DFT results

## WAl5 (space group #182)
PBEsol+SOC results
DOS near EF (about ±0.4 eV): 0.188 states/eV per atom

## WCo5 (space group #189), (10-10) facet, slab thickness = 11.3 Å
PBEsol+DMFT results
largest long-lived d-shell local moment in the paramagnetic state: 0.908 μB
largest instantaneous d-shell magnetic moment: 1.621 μB
ratio of the quasiparticle effective mass to the band mass: 2.055

## Ti3GaC (space group C2/m), (110) surface, 5.9 Å film
r²SCAN results
mean NN distance: 2.111 Å
film thickness t from the outermost nuclear positions: 5.060 Å
minimum distance between any two atoms: 1.963 Å

## A15 V3Ir (space group #223), point defect Ge_Ir, 1 in every 8 substituted
r²SCAN+SOC results
DOS near EF (about ±0.4 eV): 0.773 states/eV per atom

## MnFe4Al3 (space group #123)
GGA-PBEsol results
calculated electronic band gap: 0.0 eV

## Au2Cu3InSn6 (space group #164), (10-10) facet, slab thickness = 3.7 Å
r²SCAN results
remark: doubtful
DOS near EF (about ±0.2 eV): 0.402 states/eV per atom

## BaPt2In (space group #194), (10-10) facet, slab thickness = 8.0 Å
HSE results
E_vac − EF: 3.5 eV

## NiAs-type ScTe (space group #194)
r²SCAN results
atomic volume: 26 Å³ per atom

## Fe3Co (space group #129), neutral point defect Va_Fe (site 1 of 3), Co-rich case, periodic cell with 32 atoms
r²SCAN results
ΔEf: 2.0 eV

## V3C (space group Pnma), (010) surface, 16.4 Å film
HISS results
remark: doubtful: it includes the strain energy of another functional's geometry
surface energy: 2.9 J/m^2

## half-Heusler ScNiBi (space group #216), (110) facet, slab thickness = 6.5 Å
MACE-MPA-0 (machine-learned potential) results
surface energy: 1.1 J/m^2

## ScFeAl5 (space group P4/mmm), neutral Al vacancy (11-fold site), 28-atom cell
DFT-LDA results
remark: doubtful: the average over energy may be far from the value at the Fermi level itself, and can even change the other way
DOS near EF (about ±0.4 eV): 0.492 states/eV per atom